We ran RPBE//rev-vdW-DF2 on CH₃CHCH₂(ads) → CH₃CCH₂(ads) + H(ads) on Al-terminated NiAl(100) and found that its energy barrier for the surface reaction from the adsorbed initial state is 1.24 eV and its transition-state energy referenced to the vapour-phase reactant is 0.25 eV.

When the Zr–N complex (Zr_La–N_O) in hexagonal lanthanum(III) oxide (charge +3, spin 1/2, on the O site with 4 La at a mean 2.39 Å, about C1 symmetry, nucleus: La with 6 O at 2.33 to 2.74 Å and 1 N at 2.57 Å, 2.57 Å from the atom with the most spin) is calculated with DD-PBE0 on HSE06 geometries (remark: the isotropic part lacks core polarization), the ¹³⁹La isotropic hyperfine coupling constant is -9.35 MHz and the b(¹³⁹La) (A∥ = a_iso + 2b) is 1.55 MHz.

We ran HSE06 hybrid DFT on F-for-O substitution in a monoclinic HfO₂(010) stack with TiN(001) electrodes on both sides and 3.7 extra O per nm² (in m-HfO₂, 7.4 Å from the outermost atomic plane of the electrode at interface 1, coordinated by 3 Hf, 9.4×10¹³ cm⁻²) (remark: one site in one model) and found that its ΔN_Bader of the electrode due to the defect (positive for electrons gained) is 0.61, its F–Hf bond length, the shortest bond of the F atom is 2.130 Å and its net Bader charge of the F atom is -0.82 e.

When the reaction GaCl3* + DME(g) → GaCl3(DME)* (DME = 1,2-dimethoxyethane) at a top Ga atom (originally bonded to 3 O) on clean β-Ga₂O₃(010) surface (1.37 nm² slab cell) is calculated with RPBE//r²SCAN+rVV10 (remark: not checked against measurements; a state may be metastable; the surface is metastable, as it has a lower form), the ligand uptake energy (negative = exothermic) is 0.72 eV.

When the reaction CCC* → C2* + C* on Co/Si-terminated CoSi2(110) is calculated with harmonic transition-state theory on optB88-vdW//rev-vdW-DF2 (remark: the same calculation in rev-vdW-DF2 missed its lab check on barriers), the base-10 logarithm of the forward reaction rate constant in s⁻¹ at 200 °C is -5.8, the base-10 logarithm of the forward reaction rate constant in s⁻¹ at 300 °C is -2.5, the base-10 logarithm of the forward reaction rate constant in s⁻¹ at 400 °C is -0.2 and the log10 of the reverse rate constant in s⁻¹ at 300 °C, per site at unit coverages is 1.9.

We ran r²SCAN+rVV10 on a loss peak (mostly the antisymmetric deformation of CH3 bonded to Si) in the infrared difference spectrum (after less before, reacting groups only, field normal to the surface, 20 cm-1 line width) of the step O-SiMe3* + Al2Me6 → O-Al2Me5* + SiMe4 (earlier: SiMe3(NMe2) binds at O-H and loses NMe2 as HNMe2) on OH-terminated α-cristobalite SiO₂(101) with 4.9 single Si-OH groups per nm² (1.6 nm² per periodic cell) (remark: such values missed their lab check in r2SCAN+rVV10; the product may have lower forms) and found that its harmonic vibrational frequency is 1466 cm^-1.

When a Ga atom (neighbours O at 1.82, 1.82, 1.82 and 1.91 Å; nearest metal Zn at 3.04 Å; 2.25 Å from the defect) at an O vacancy (charge +2; the missing O was bonded to 2 In, 1 Ga and 1 Zn; nearest metals In at 2.1 Å, Ga at 2.2 Å, In at 2.3 Å, Zn at 2.6 Å and In at 3.2 Å) in amorphous 2:3:1 indium-gallium-zinc oxide is calculated with HSE06 ΔSCF on r²SCAN geometries (remark: not checked against measurements; a learned potential made the glass; without the cell's charged background, about 0.2 eV higher per unit of positive charge), the Ga 2p core-level shift (CLS) from the mean Ga binding energy in the pristine film is 0.12 eV.

When the reaction Mo(NH)(PF3)2* → Mo(NH)(PF3)* + PF3* on Mo/N-terminated β-Mo2N(001) is calculated with harmonic transition-state theory on optB88-vdW//rev-vdW-DF2 (remark: the same calculation in rev-vdW-DF2 missed its lab check on barriers; only an estimate, as no saddle converged), the base-10 logarithm of the forward reaction rate constant in s⁻¹ at 200 °C is 8.2, the base-10 logarithm of the forward reaction rate constant in s⁻¹ at 300 °C is 9.0, the base-10 logarithm of the forward reaction rate constant in s⁻¹ at 400 °C is 9.6 and the log10 of the reverse rate constant in s⁻¹ at 300 °C, per site at unit coverages is 8.7.

We ran HSE06 hybrid DFT on As on Si's site next to Mg on Si's site in 4H-SiC (space group P63mc) (4H polytype, charge 0, spin 1/2, on the quasi-cubic site of Si and the quasi-cubic site of Si, about C1 symmetry, nucleus: C with 4 Si at 1.88 to 1.90 Å, 2.87 Å from the atom with the most spin, the lower in isotropic coupling's size of 2 such) and found that its isotropic HFCC for ¹³C is 16.6 MHz, its ¹³C anisotropic hyperfine parameter b (A∥ = a + 2b) is 6.76 MHz, its local spin population from Voronoi analysis is 0.061 electrons, its atomic s spin population ρ_s (PAW sphere) is 0.004 electrons and its atomic p spin population ρ_p (PAW sphere) is 0.036 electrons.

When the La–Al complex (La_Zr–Al_Zr) in hafnium zirconate (HfZrO₄) (space group Pc, #7) (polar orthorhombic phase, Hf and Zr in alternate (001) planes, charge -1, spin 1/2, about C1 symmetry, nucleus: O with 1 Al at 1.87 Å, 1 O at 2.09 Å, 1 Hf at 2.12 Å and 1 La at 2.46 Å, 2.09 Å from the atom with the most spin) is calculated with HSE06 hybrid DFT (remark: this charge is never the stable one), the atomic p spin population ρ_p (PAW sphere) is 0.380 electrons.

When Mo incorporated on the Ti sublattice (Mo_Ti) in rutile (titanium(IV) oxide) (total spin moment of 2 μB in the 0 charge state and 3 μB in the -1 charge state, with a metastable structure in the 0 charge state) is calculated with DD-r²SCAN (remark: the carrier changes its orbital on the way; depends on the cell's size; from an extrapolated curve; such barriers missed their lab check, and real ones can be far lower), the classical e⁻ capture barrier (CCD curve crossing, q_initial = 0) is 0.00 eV.

When Sb incorporated on the N sublattice (Sb_N) in dititanium nitride (Ti₂N) (space group P4₂/mnm, #136) is calculated with optB86b-vdW on r²SCAN geometries (remark: not checked against measurements), the dissolution energy of Sb with bulk Sb and N₂ as reference states is 9.01 eV.

We ran r²SCAN+rVV10 on one triplet O2 molecule in amorphous Sc2O3 (at one cell's lowest site, centred 1.09 Å from the nearest atom of the undisturbed glass, closest contact O to Sc 2.15 Å, at rest) (remark: a learned potential made the glass; bonds of the glass change; the search can miss sites where the gas takes an electron or reacts; the gas is partly an ion, which semilocal DFT favours; some of the gas's spin passes to the glass) and found that its net charge of the molecule from Bader analysis is -0.86 e, its molecular spin moment ratio μ_mol/μ_free is 0.46, its bond length r of the molecule is 1.347 Å, its max. atomic displ. (host atoms) is 1.41 Å and its strain energy E_strain of the host glass is 2.96 eV.

We ran HSE06 hybrid DFT on B incorporated on the P sublattice (B_P) in zinc blende aluminum monophosphide (space group F4̄3m, #216) (neutral defect with 2 unpaired electrons) (remark: rough, as its electronic state depends on the k-points; rough, as an atom is too loosely held to be harmonic) and found that its k_stretch(B–Al) for the nearest Al is 3.8 eV/Å², its bond-stretching force constant between boron and each of its 2nd to 3rd closest aluminum atoms is 3.1 eV/Å² and its spring constant along the line from boron to the 4th closest aluminum atom is 1.5 eV/Å².

We ran ωB97M-V/C-PCM//B3LYP-D4 on Ti-O bond breaking by HF₂⁻(aq) in TiO₂ modeled as a TiF₃-OTi(OH)₃ cluster (with 3 extra explicit water molecules and 1 M etchant, route where the new group first attaches to the metal) (remark: this method missed its lab check; includes the metal's uptake of water; the metal may hold too few waters; forms with a further bridge, which can be much lower, were left out) and found that its third-intermediate free energy relative to infinitely separated reactants (non-water ligand added to the metal, bond still intact, T = 25 °C) is -113.2 kJ mol⁻¹.

When La on Si's site near the interface of SiO2 on the polar faces of 4H-SiC (0.9 Å into the 4H-SiC from interface 2, the C face, (000-1), of 4H-SiC against SiO2, at a site bonded to 4 C) is calculated with HSE06 hybrid DFT (remark: one site in one model; includes a wider rearrangement of the stack), the vertical transition level for charge +1 to 0 above the VBM of 4H-SiC is 1.37 eV, the energy gained by relaxing the defect in charge state 0 from the geometry of charge state +1 is 0.56 eV, the vertical transition level for charge 0 to +1 above the VBM of 4H-SiC is 0.34 eV, the energy gained by relaxing the defect in charge state +1 from the geometry of charge state 0 is 0.47 eV and the total mass-weighted displacement, +1/0 is 1.6 amu^½ Å.

When the gas-phase dissociation Mo(NCMe)2 → Mo(NCMe) + MeCN (NCMe: acetonitrile) is calculated with CCSD(T)//ωB97X-D3(BJ) (remark: not checked against measurements), the BDE at 0 K is 1.84 eV.

When the Ga–B complex (Ga_Al–B_Al) in wurtzite aluminium nitride (charge +1, spin 1/2, about C1 symmetry, nucleus: Al with 4 N at 1.86 to 1.88 Å, 1.88 Å from the atom with the most spin, the higher in isotropic coupling's size of 2 such) is calculated with DD-PBE0 on HSE06 geometries, the local spin population from Voronoi analysis is 0.000 electrons.

We ran r²SCAN ΔSCF on r²SCAN+rVV10 geometries on a C atom (bonded to 3 H and C; one of 2 alike) of intact adsorbed SiH3(NEt2) on (2×2)-O/Ru(0001) (0.25 ML, hcp hollow) (surface coverage 0.99 nm⁻²) (remark: not checked against measurements; at best metastable, as a reacted form is lower; the hole is probably overscreened in this small cell) and found that its core-level C 1s binding-energy shift (relative to C bonded to 3 H and C in gaseous SiH3(NEt2), after adding the adsorbate-free surface's work function) is -0.88 eV and its final-state (screening) part of the C 1s shift (relative to C bonded to 3 H and C in gaseous SiH3(NEt2), after adding the adsorbate-free surface's work function) is -1.53 eV.

We ran LAK on r²SCAN geometries on an In atom (bonded to 6 O at 2.11 to 2.49 Å) in amorphous 5:1:3 indium-gallium-zinc oxide (quenched sample no. 5, free of defects) (remark: such values missed their lab check, which had only other elements; a learned potential made the glass) and found that its ¹¹⁵In quadrupolar coupling constant C_Q is 320 MHz.

When gaseous Ga(NH2)2 (name: diamidogallium) is calculated with binary-encounter-Bethe (BEB) theory on G0W0 levels//ωB97X-D3(BJ) (remark: not checked against measurements), the total electron-impact ionization cross section Q_ion(50 eV) is 8.54 Å², the total electron-impact ionization cross section Q_ion(70 eV) is 9.03 Å², the total electron-impact ionization cross section Q_ion(100 eV) is 8.86 Å², the total electron-impact ionization cross section Q_ion(200 eV) is 7.31 Å², the total electron-impact ionization cross section Q_ion(500 eV) is 4.58 Å² and the total electron-impact ionization cross section Q_ion(1000 eV) is 2.89 Å².

When tetragonal (P42/nmc) Hf₀.₂₅Zr₀.₇₅O₂ doped with 3.12 at.% Si (cation basis) (fully relaxed Zr₂₄Hf₇SiO₆₄ supercell, one special quasi-random structure) is calculated with DFT (PBEsol) (remark: not checked against measurements), the tr(ε_∞)/3 is 5.44.

We ran B3LYP-D4/C-PCM on the first intermediate in the aqueous cleavage of the Zr-O bond of ZrF3-OSi(OH)3 (a cluster model of a silicate of Zr) by H3PO4 (3 further explicit waters, etchant at 1 mol/L, a path on which the metal first binds the new group; at this point: with the bond whole and a new group other than water on the metal) and found that its Zr–O(leaving group) distance is 2.048 Å.

We ran ωB97M-V/SMD//B3LYP-D4 on the Ge–H bond of Ge(SiH₃)₃–H, a SiGe cluster model, cleaved by OH⁻ with N(CH₃)₄⁺ in water (direct mechanism with no adduct intermediate, 3 additional explicit waters, preformed etchant complex at 1 mol/L) (remark: this method missed its lab check; no saddle was found, so a constrained structure stands in for it) and found that its Gibbs free energy of the first transition state (Ge-O bond formation and Ge-H bond cleavage) relative to the separated reactants at 25 °C is 117.5 kJ mol⁻¹.